First-principles data

LAK run on MgCdB4 (Pmmm) (remark: doubtful: it includes the strain energy of another functional's geometry) finished: ΔE_mix vs. P6/mmm MgB2 and P6/mmm CdB2 = 29.45 meV atom⁻¹